- TiPdPt6 (P4/mmm): DFT-r2SCAN interband ε2 (0.5 eV) 98, interband ε2 (0.75 eV) 82, interband ε2 (1 eV) 40, interband ε2 (1.25 eV) 33, interband ε2 (1.5 eV) 40, interband ε2 (2 eV) 44
- Ag8Zn2Al (C2/m): DFT-r2SCAN interband ε2 (3 eV) 6.3, interband ε2 (5 eV) 3.5
- Sc2Pt6B (R-3m): DFT-r2SCAN interband ε2 (0.5 eV) 27, interband ε2 (0.75 eV) 17, interband ε2 (1 eV) 20, interband ε2 (1.25 eV) 24, interband ε2 (1.5 eV) 29, interband ε2 (2 eV) 32
- Cu3AuSn (P2_13): DFT-r2SCAN interband ε2 (0.5 eV) 180, interband ε2 (0.75 eV) 103, interband ε2 (1 eV) 59, interband ε2 (1.25 eV) 34, interband ε2 (1.5 eV) 18, interband ε2 (2 eV) 11
- Ti4SiAsN2 (P-6m2): DFT-r2SCAN interband ε2 (3 eV) 13, interband ε2 (5 eV) 9.1
- Rb2AgHg (P21/m): DFT-r2SCAN interband ε2 (3 eV) 4.2, interband ε2 (5 eV) 1.5
- NbRhSb (F-43m): DFT-r2SCAN interband ε2 (0.5 eV) 34, interband ε2 (0.75 eV) 21, interband ε2 (1 eV) 9.5, interband ε2 (1.25 eV) 9.1, interband ε2 (1.5 eV) 6.1, interband ε2 (2 eV) 5.6
- SrCuSi2 (Pnma): DFT-r2SCAN interband ε2 (0.5 eV) 28, interband ε2 (0.75 eV) 25, interband ε2 (1 eV) 18, interband ε2 (1.25 eV) 13, interband ε2 (1.5 eV) 15, interband ε2 (2 eV) 14
- Sr2Au4InGa3 (P-4m2): DFT-r2SCAN interband ε2 (0.5 eV) 92, interband ε2 (0.75 eV) 38, interband ε2 (1 eV) 27, interband ε2 (1.25 eV) 24, interband ε2 (1.5 eV) 23, interband ε2 (2 eV) 19
- La2Ir4Sn3Sb (P-4m2): DFT-r2SCAN interband ε2 (0.5 eV) 39, interband ε2 (0.75 eV) 39, interband ε2 (1 eV) 44, interband ε2 (1.25 eV) 29, interband ε2 (1.5 eV) 21, interband ε2 (2 eV) 16
- Sr2Rh4SnGe3 (P-4m2): DFT-r2SCAN interband ε2 (0.5 eV) 84, interband ε2 (0.75 eV) 49, interband ε2 (1 eV) 34, interband ε2 (1.25 eV) 35, interband ε2 (1.5 eV) 22, interband ε2 (2 eV) 11
- Mg3Au3Ga2 (C2/m): DFT-r2SCAN interband ε2 (0.5 eV) 123, interband ε2 (0.75 eV) 90, interband ε2 (1 eV) 57, interband ε2 (1.25 eV) 39, interband ε2 (1.5 eV) 27, interband ε2 (2 eV) 17